Simulation summary

gaseous In(CF3)2, name: bis(trifluoromethyl)indium by binary-encounter-Bethe (BEB) theory on G0W0 levels//ωB97X-D3(BJ) (remark: not checked against measurements) -> total EI cross section (10 eV) 0.0871 Å², total EI cross section (12 eV) 0.338 Å², total EI cross section (15 eV) 0.828 Å², total EI cross section (20 eV) 2.59 Å², total EI cross section (30 eV) 6.66 Å², total EI cross section (50 eV) 11.4 Å²